Calculated properties

[ωB97X-D3(BJ)] gaseous TeCl(NiPr2)⁻, doublet, anion of: chloro(diisopropylamido)tellurium: Te–Cl distance = 2.823 Å, Te–N distance = 2.060 Å, Cl–Te–N valence angle = 178 degrees